Formula; Space group; Method; Result
Zn2InO6P; C2/c, No. 15; r²SCAN + SOC; "spin-splitting energy ΔE (VB) 0.00 meV; valence-band spin-splitting coefficient α 0.00 eV Å; conduction-band spin splitting 0.00 meV; conduction-band spin-splitting constant α 0.00 eV Å"
AlAcSr2O5; I4/mcm, No. 140; r²SCAN + SOC; "spin-splitting energy ΔE (VB) 0.00 meV; valence-band spin-splitting coefficient α 0.00 eV Å; conduction-band spin splitting 0.00 meV; conduction-band spin-splitting constant α 0.00 eV Å"
Sr2CaP2; Ibam; r²SCAN + SOC; "spin-splitting energy ΔE (VB) 0.00 meV; valence-band spin-splitting coefficient α 0.00 eV Å; conduction-band spin splitting 0.00 meV; conduction-band spin-splitting constant α 0.00 eV Å"
MgHTe; C2/m; r²SCAN + SOC; "spin-splitting energy ΔE (VB) 0.00 meV; valence-band spin-splitting coefficient α 0.00 eV Å; conduction-band spin splitting 0.00 meV; conduction-band spin-splitting constant α 0.00 eV Å"
Bi6ZrO8(PO4)2; C2; r²SCAN + SOC; "spin-splitting energy ΔE (VB) 0.00 meV; conduction-band spin splitting 26 meV; conduction-band spin-splitting constant α 0.37 eV Å"
KBa2AcO4; P2/m; r²SCAN + SOC; "spin-splitting energy ΔE (VB) 0.00 meV; valence-band spin-splitting coefficient α 0.00 eV Å; conduction-band spin splitting 0.00 meV; conduction-band spin-splitting constant α 0.00 eV Å"
MgBi4O8; P1, No. 1; r²SCAN + SOC; "spin-splitting energy ΔE (VB) 32 meV; conduction-band spin splitting 36 meV"
YTlLi2Br6; R3, No. 146; r²SCAN + SOC; "spin-splitting energy ΔE (VB) 17 meV; conduction-band spin splitting 280 meV"